Computed values

Cs2PbF8 in No. 12 was studied in r2SCAN, where its mean Bader charge on cesium atoms equals 0.95 e, its mean Bader charge on lead atoms equals 2.48 e and its mean Bader charge on fluorine atoms equals -0.55 e.
La2Pt3Ga in No. 69 was studied in r2SCAN, where its mean Bader charge on lanthanum atoms equals 1.66 e, its mean Bader charge on platinum atoms equals -1.16 e and its mean Bader charge on gallium atoms equals 0.17 e.
Within r2SCAN+rVV10, KInGe2Cl8 in No. 2 is found to have a mean Bader charge on potassium atoms of 0.88 e, a mean Bader charge on indium atoms of 1.73 e, a mean Bader charge on germanium atoms of 1.18 e and a mean Bader charge on chlorine atoms of -0.62 e.
Within r2SCAN, K2Ti2S5 in C2/c is found to have a mean Bader charge on potassium atoms of 0.83 e, a mean Bader charge on titanium atoms of 1.84 e and a mean Bader charge on sulfur atoms of -1.07 e.
Ni2Rh2Zn3 in No. 12 was studied in r2SCAN, where its mean Bader charge on nickel atoms equals -0.07 e, its mean Bader charge on rhodium atoms equals -0.49 e and its mean Bader charge on zinc atoms equals 0.37 e.
Within r2SCAN, LaSc8 in No. 139 is found to have a mean Bader charge on lanthanum atoms of -0.09 e and a mean Bader charge on scandium atoms of 0.03 e.
Within r2SCAN+rVV10, Y2CuSb4 in No. 115 is found to have a mean Bader charge on yttrium atoms of 1.68 e, a mean Bader charge on copper atoms of -0.38 e and a mean Bader charge on antimony atoms of -0.74 e.
Within r2SCAN, La2ZnIn in No. 123 is found to have a mean Bader charge on lanthanum atoms of 1.16 e, a mean Bader charge on zinc atoms of -1.15 e and a mean Bader charge on indium atoms of -1.16 e.
Within r2SCAN, MgMoB4 in No. 71 is found to have a mean Bader charge on magnesium atoms of 1.69 e, a mean Bader charge on molybdenum atoms of 1.00 e and a mean Bader charge on boron atoms of -0.67 e.
Within r2SCAN+rVV10, Ba2AuTeSe5 in Cmc21 is found to have a mean Bader charge on barium atoms of 1.44 e, a mean Bader charge on gold atoms of -0.05 e, a mean Bader charge on tellurium atoms of 0.89 e and a mean Bader charge on selenium atoms of -0.74 e.
Sc11Ni4Cu9 in No. 65 was studied in r2SCAN, where its mean Bader charge on scandium atoms equals 1.48 e, its mean Bader charge on nickel atoms equals -1.33 e and its mean Bader charge on copper atoms equals -1.22 e.
Within r2SCAN, Zn(N3)2 in No. 5 is found to have a mean Bader charge on zinc atoms of 1.30 e and a mean Bader charge on nitrogen atoms of -0.22 e.
Cs3Ce2AcSe6 in No. 12 was studied in r2SCAN+rVV10, where its mean Bader charge on cesium atoms equals 0.78 e, its mean Bader charge on cerium atoms equals 1.83 e, its mean Bader charge on actinium atoms equals 2.00 e and its mean Bader charge on selenium atoms equals -1.33 e.
Within r2SCAN, ThMgZn in No. 189 is found to have a mean Bader charge on thorium atoms of 1.02 e, a mean Bader charge on magnesium atoms of 1.31 e and a mean Bader charge on zinc atoms of -2.33 e.
Within r2SCAN, Ba2Ag2F7 in No. 12 is found to have a mean Bader charge on silver atoms of 1.01 e, a mean Bader charge on barium atoms of 1.71 e and a mean Bader charge on fluorine atoms of -0.78 e.
Within r2SCAN, HfNiPtCu in No. 119 is found to have a mean Bader charge on hafnium atoms of 1.77 e, a mean Bader charge on nickel atoms of -0.29 e, a mean Bader charge on platinum atoms of -1.31 e and a mean Bader charge on copper atoms of -0.16 e.
CaPd2Al3 in No. 63 was studied in r2SCAN, where its mean Bader charge on calcium atoms equals 1.38 e, its mean Bader charge on palladium atoms equals -2.35 e and its mean Bader charge on aluminum atoms equals 1.11 e.
Ac2PH2Br in P-3m1 was studied in r2SCAN, where its mean Bader charge on actinium atoms equals 1.96 e, its mean Bader charge on phosphorus atoms equals -1.77 e, its mean Bader charge on hydrogen atoms equals -0.68 e and its mean Bader charge on bromine atoms equals -0.79 e.
Within r2SCAN, Fe2NbSn in No. 225 is found to have a mean Bader charge on iron atoms of -0.32 e, a mean Bader charge on niobium atoms of 0.82 e and a mean Bader charge on tin atoms of -0.18 e.
Th3As2N2 in No. 12 was studied in r2SCAN, where its mean Bader charge on thorium atoms equals 2.23 e, its mean Bader charge on arsenic atoms equals -1.60 e and its mean Bader charge on nitrogen atoms equals -1.75 e.
Rb3AmP2S8 in No. 4 was studied in r2SCAN+rVV10, where its mean Bader charge on rubidium atoms equals 0.84 e, its mean Bader charge on americium atoms equals 1.81 e, its mean Bader charge on phosphorus atoms equals 1.64 e and its mean Bader charge on sulfur atoms equals -0.95 e.
NiCu4Zn4 in No. 139 was studied in r2SCAN, where its mean Bader charge on nickel atoms equals -0.17 e, its mean Bader charge on copper atoms equals -0.10 e and its mean Bader charge on zinc atoms equals 0.14 e.
Within r2SCAN, LaY2InC in No. 123 is found to have a mean Bader charge on lanthanum atoms of 1.36 e, a mean Bader charge on yttrium atoms of 1.58 e, a mean Bader charge on indium atoms of -2.24 e and a mean Bader charge on carbon atoms of -2.28 e.
Within r2SCAN, Ca3Au8Sn in No. 160 is found to have a mean Bader charge on calcium atoms of 1.44 e, a mean Bader charge on gold atoms of -0.55 e and a mean Bader charge on tin atoms of 0.05 e.
PdPt8Cu2 in C2/m was studied in r2SCAN, where its mean Bader charge on palladium atoms equals 0.16 e, its mean Bader charge on platinum atoms equals -0.13 e and its mean Bader charge on copper atoms equals 0.44 e.
Ca5AuSn4 in No. 123 was studied in r2SCAN, where its mean Bader charge on calcium atoms equals 1.33 e, its mean Bader charge on gold atoms equals -1.40 e and its mean Bader charge on tin atoms equals -1.32 e.
Within r2SCAN+rVV10, Cs2RbInBi2 in Ibam is found to have a mean Bader charge on cesium atoms of 0.69 e, a mean Bader charge on rubidium atoms of 0.68 e, a mean Bader charge on indium atoms of 0.29 e and a mean Bader charge on bismuth atoms of -1.17 e.
Within r2SCAN+rVV10, C7H15NO4 in No. 4 is found to have a mean Bader charge on carbon atoms of 0.46 e, a mean Bader charge on hydrogen atoms of 0.19 e, a mean Bader charge on oxygen atoms of -1.26 e and a mean Bader charge on nitrogen atoms of -1.02 e.
Within r2SCAN, Sr2Pd5In4 in Fmmm is found to have a mean Bader charge on strontium atoms of 1.42 e, a mean Bader charge on palladium atoms of -0.75 e and a mean Bader charge on indium atoms of 0.23 e.
CoGaSn in No. 216 was studied in r2SCAN, where its mean Bader charge on cobalt atoms equals -0.59 e, its mean Bader charge on gallium atoms equals 0.24 e and its mean Bader charge on tin atoms equals 0.35 e.
Ca3La3(BO3)5 in No. 186 was studied in r2SCAN, where its mean Bader charge on calcium atoms equals 1.60 e, its mean Bader charge on lanthanum atoms equals 2.24 e, its mean Bader charge on boron atoms equals 2.41 e and its mean Bader charge on oxygen atoms equals -1.57 e.
Within r2SCAN, Mg5Tl2 in No. 72 is found to have a mean Bader charge on magnesium atoms of 1.35 e and a mean Bader charge on thallium atoms of -3.38 e.